Simulation summary

The reaction O-H* + MoO2Cl2 → O-MoO2Cl* + HCl at a full inhibitor layer of (dimethylamino)trimethylsilane (bound by SiMe3(NMe2) + H* → SiC3H9* + C2H7N; 3.4 per nm²), less one molecule per cell, on silicon (100)-(2×1) surface in which every dimer carries one OH group and one hydrogen atom (OH always on the same side of the row) (surface cell area 1.18 nm²) was studied in r²SCAN+rVV10 (remark: not checked against measurements), where its reaction energy to the fully separated products, referenced to the separated reactants equals -0.32 eV. the gas-phase fragmentation of precursor ion CF3CHF⁺ to product ion CF3⁺ and neutral CHF (parent molecule: 1,2,2,2-tetrafluoroethyl radical) was studied in ωB97M-V//ωB97X-D3(BJ) (remark: not checked against measurements), where its dissociation energy at 0 K equals 3.25 eV. Within r²SCAN+rVV10//rev-vdW-DF2, CH3C(ads) on Mo(111) (supercell area of 1.2 nm²) (remark: at best metastable in rev-vdW-DF2) is found to have a mean reaction energy per adsorbate for forming the adlayer from CH4(g) and H2(g), at 10.0 nm⁻² of 1.83 eV and a mean reaction energy per adsorbate for forming the adlayer from CH4(g) and H2(g), at 10.8 nm⁻² of 2.00 eV. Within r²SCAN-D4/SMD//B3LYP-D4 with no outer waters, the aqueous conversion of [CdF(OH)(H2O)3] (distorted trigonal bipyramidal, singlet) to [CdF(OH)(H2O)] (T-shaped, singlet) (mass-balanced with liquid-phase water) (remark: not checked against measurements; a structure keeps a stray imaginary mode) is found to have a standard Gibbs energy change (ΔG°, 25 °C) of 16.3 kJ/mol. Within r²SCAN+rVV10, one H2 molecule in amorphous TiSi2O6 (at one cell's bottleneck, in a ring of 2 Ti, 4 Si and 6 O atoms, centred 1.94 Å from the nearest atom of the undisturbed glass, closest contact H to O 2.26 Å) (remark: not checked against measurements; a learned potential made the glass) is found to have an energy barrier for permeation from the gas phase to the highest saddle point on the most favourable path through the glass of 0.33 eV and a zero-point contribution to the permeation barrier of 0.12 eV. Within GGA-PBEsol, ytterbium-doped HfO2 in the polar Pca2_1 phase, Yb on 6.25% of cation sites with compensating V_O on 1.56% of O sites (stress-free, one SQS (Hf30Yb2O63), homogeneous switching, polar layers become spacers and spacers become polar) (remark: the same calculation in r2SCAN+rVV10 missed its lab check; another path to the same state is lower; real films switch at far lower fields) is found to have a forward-switching intrinsic Ec, from the steepest gradient of the energy–polarization path of 16.9 MV/cm and an intrinsic Ec from the steepest slope of the path (backward) of 14.7 MV/cm. The reaction [C2H5O]* + Mo(NtBu)2(NMe2)2 → NMe2* + [C2H5O]Mo(NtBu)2(NMe2) (Mo(NtBu)2(NMe2)2 = bis(tert-butylimido)bis(dimethylamido)molybdenum) at a full inhibitor layer of ethanol (bound by EtOH → C2H5O* + ½ H2; 6.7 per nm²) on bare TiN(100) surface (surface cell area 1.78 nm²) was studied in optB88-vdW//r²SCAN+rVV10 (remark: not checked against measurements; from a constrained structure, not a true saddle), where its saddle-point energy relative to the isolated reactants equals 4.13 eV and its reaction barrier from the adsorbed state equals 5.00 eV. Within r²SCAN+rVV10//rev-vdW-DF2, atomic O adsorbed on Ru/Si-terminated CsCl-type RuSi(110) precovered with 13.4 O per nm² (supercell area of 0.97 nm²) (remark: the same calculation in rev-vdW-DF2 missed its lab check on clean surfaces; the surface itself rearranges; the layer rearranges into a lower form than its reference; may include a further rebuilding of the surface) is found to have an E_f (vs. H2O(g), H2(g)) of -0.67 eV and an adsorption energy penalty vs. the clean surface (positive = weaker binding) of -0.36 eV. Within RPBE//PBE0-D3(BJ), the gas-phase reaction SiH3N(C(CH3)(NCH3))(CH3) → CH3NC(CH3)NCH2 + SiH4 (remark: not checked against measurements) is found to have a reaction enthalpy at 298 K of 126.9 kJ/mol. F_O in amorphous In-Ga oxide (In:Ga = 1:5) (defect charge +1, fluoride anion with Ga–F bonds of 1.91 Å and 2.12 Å) was studied in r²SCAN (remark: a learned potential made the glass), where its highest harmonic frequency from a partial Hessian of the defect atoms only equals 395 cm-1 and its QTAIM charge of that F atom equals -0.79 e. Within r²SCAN+rVV10, single Ta atom on freestanding 1H-MoS2 monolayer with two adjacent S vacancies in the top S layer (landing site for approach from below) (remark: this method missed its lab check) is found to have a z coordinate relative to the sheet's mid-plane of -2.20 Å. Within ωB97M-V without VV10//ωB97X-D3(BJ), gaseous GaMe3(SMe2) (name: (dimethyl sulfide)trimethylgallium) (remark: not checked against measurements) is found to have an isotropic static electronic polarizability of 17.5 Å^3. the beryllium–hafnium neutral-atom pair in isolation (lowest-energy state found, with respect to the isolated atoms) was studied in scalar-relativistic LDA (remark: not checked against measurements), where its energy relative to the separated atoms at R = 0.15 Å equals 8584.3 eV, its energy relative to the separated atoms at R = 0.2 Å equals 4737.0 eV, its energy relative to the separated atoms at R = 0.25 Å equals 2865.0 eV, its energy relative to the separated atoms at R = 0.3 Å equals 1861.7 eV, its energy relative to the separated atoms at R = 0.35 Å equals 1266.0 eV and its energy relative to the separated atoms at R = 0.4 Å equals 884.1 eV. Mn_{i} in Ge (μ_tot(q = +2) = 5 μB, μ_tot(q = +1) = 4 μB) was studied in HSE (remark: such values missed their lab check), where its lattice relaxation energy in charge state +2, starting from the relaxed structure of charge state +1 equals 0.08 eV, its S (q = +2, from the q = +1 geometry) equals 5.3, its effective phonon energy at charge +2, +2/+1 configuration coordinate equals 15 meV, its lattice relaxation energy in charge state +1, starting from the relaxed structure of charge state +2 equals 0.07 eV, its S (q = +1, from the q = +2 geometry) equals 5.0 and its effective phonon energy at charge +1, +2/+1 configuration coordinate equals 15 meV. Within ωB97M-V//PBE0-D3(BJ), the gas-phase reaction SiEt4 + NH3 → SiEt3(NH2) + C2H6 (remark: not checked against measurements; the barrier from the reactants' complex may be much higher) is found to have an enthalpy of activation at 298 K (one step, relative to separated reactants) of 223.1 kJ/mol, a Gibbs free energy of activation at 298 K and 1 bar (one step, relative to separated reactants) of 267 kJ/mol, a Gibbs free energy of activation at 500 K and 1 bar (one step, relative to separated reactants) of 296 kJ/mol and a Gibbs free energy of activation at 700 K and 1 bar (one step, relative to separated reactants) of 324 kJ/mol. An O atom (bonded to 3 In and 1 Zn; 3.73 Å from the defect) at interstitial H (charge +1; as a hydroxyl; nearest metals Ga at 2.5 Å, In at 2.5 Å, In at 2.5 Å, Zn at 2.7 Å and In at 3.3 Å) in a-InGaZnO (In:Ga:Zn = 4:1:1) was studied in HSE06 on r²SCAN geometries (remark: such values missed their lab check; a learned potential made the glass), where its C_Q(¹⁷O) equals 3.16 MHz. Within optB88-vdW//r²SCAN+rVV10, the reaction [C5H13O2Si]* + Mo(PhEt)2 → [C5H13O2Si]Mo(PhEt)* + PhEt (Mo(PhEt)2 = bis(ethylbenzene)molybdenum) at a full inhibitor layer of trimethoxy(propyl)silane (bound by Si(nPr)(OMe)3 + H* → SiC5H13O2* + CH4O; 2.8 per nm²) on a-SiO2 with a surface OH coverage of 4.1 per nm² (surface cell area 1.45 nm²) (remark: not checked against measurements; one patch of a glass that a learned potential made; the slab has a lower form) is found to have a reaction energy to the fully separated products, referenced to the separated reactants of 1.77 eV. ZrRhP (Pnma) (r²SCAN geometry, b < a < c setting) was studied in LAK (remark: its Fermi surface is small, so slight doping could change this greatly), where its ρ₀λ product along a (constant mean free path approximation) equals 183 ×10⁻¹⁶ Ω m², its b-axis ρ₀λ figure of merit in the constant-mean-free-path approximation equals 171 ×10⁻¹⁶ Ω m², its (ρ₀λ)_c, constant mean free path equals 161 ×10⁻¹⁶ Ω m² and its ρλ product (constant mean free path, from the direction-averaged conductivity) equals 171 ×10⁻¹⁶ Ω m². Within r²SCAN-D4//ωB97X-D3(BJ), the gas-phase dissociation NiCl2(NMe3) → NiCl(NMe3) + Cl (remark: not checked against measurements) is found to have a bond dissociation energy at 0 K of 3.69 eV. The reaction MoCl5 → MoCl4* + Cl* on pristine W(110) (1.13 nm² periodic slab, gas held at 10 Pa) was studied in transition-state theory on r²SCAN+rVV10 (remark: this method missed its lab check on sticking probabilities; a lower, reacted state exists; the product can fall back, so it assumes a further step that takes 1 s), where its base-10 logarithm of the per-site net rate in s⁻¹ at 150 °C, assuming no competing reactions equals 2.2, its base-10 logarithm of the per-site net rate in s⁻¹ at 250 °C, assuming no competing reactions equals 1.9, its base-10 logarithm of the per-site net rate in s⁻¹ at 350 °C, assuming no competing reactions equals 1.6 and its base-10 logarithm of the per-site net rate in s⁻¹ at 450 °C, assuming no competing reactions equals 1.4. single zirconium adatom on suspended monolayer ZrS2 (1T polytype) without defects was studied in r²SCAN+rVV10 (remark: this method missed its lab check; may not be converged), where its binding energy at the most stable site, relative to the free atom (positive = bound) equals 5.39 eV, its transition-state energy for penetration relative to the free atom equals -2.81 eV, its most favorable site energy measured from bulk zirconium equals 0.56 eV and its energy relative to bulk Zr at the transition state for passing through equals 3.14 eV. GaN (P6_3mc) (hexagonal wurtzite, (0001)[1-100] shear superimposed on a constant hydrostatic tensile preload of 2 GPa, other stresses relaxed, stress and strain zeroed after preloading) was studied in r²SCAN, where its strain normal to the shear plane at 21% shear strain equals 0.6 %, its strain normal to the shear plane at 24.5% shear strain equals 0.7 %, its strain normal to the shear plane at 28% shear strain equals 0.8 %, its strain normal to the shear plane at 31.5% shear strain equals 0.9 %, its strain normal to the shear plane at 33.4% shear strain equals 0.9 % and its strain normal to the shear plane at 35% shear strain equals 1.0 %. Within rev-vdW-DF2, the reaction cyclo[C(CC)CCHCHCHCH]* → cyclo[C(CC)CCCHCHCH]* + H* on Ru(10-15) (remark: this method missed its lab check) is found to have an activation energy from the adsorbed reactant of 0.65 eV. Within HSE06 on r²SCAN geometries, a hydroxyl's H at interstitial H (charge +1) in a-InGaZnO (In:Ga:Zn = 1:4:1) (remark: such values missed their lab check, which had only other elements; a learned potential made the glass; some sites include a lasting rearrangement of the glass) is found to have a mean magnitude of the ²H quadrupolar coupling constant C_Q over 8 sites of 0.251 MHz, a smallest absolute ²H quadrupole coupling constant C_Q among 8 sites of 0.150 MHz, a magnitude of the ²H NQCC C_Q, highest of 8 sites of 0.291 MHz and a standard deviation (1σ) of the magnitude of the ²H quadrupolar coupling constant C_Q over 8 sites of 0.051 MHz.